[PET-OMat-S (machine-learned potential)] Na2Tl3Br5 (C2/m): formation energy from the elements = -1.26 eV atom⁻¹
[HSE06+D3(BJ)] monoclinic In8TeS3Se4 (Pm): calculated largest energy gap near the Fermi level = 1.330 eV, calculated energy of the lowest unoccupied state relative to the highest occupied state = 1.330 eV
[PBEsol] V4GaGe (P4/mmm), (101) surface, 11.7 Å film: vacuum work function = 3.35 eV
[r2SCAN] rhombohedral Hf4C3 (R-3m): volume = 14.2 Å3/atom
[MACE-MPA-0 (machine-learned potential)] monoclinic Zn2Ga3AlIn2 (C2/m): volume = 19.8 Å3/atom
[HSE06] rhombohedral Cd4HgSe2Te3(010) surface (R3m), 4.5 Å thin film: average nearest-neighbor distance = 2.657 angstrom, slab thickness d between the centres of the outermost atoms = 2.983 angstrom, smallest interatomic separation = 2.579 angstrom
[SevenNet-l3i5 (machine-learned potential)] trigonal InSiO3 (P-31m) (remark: without LO-TO splitting): highest phonon wavenumber at q = 0 (without LO–TO splitting) = 751 1/cm
[PBEsol] rhombohedral Zn2Cr3AlSe8 (R-3m): net spin moment = 0.64 μB per atom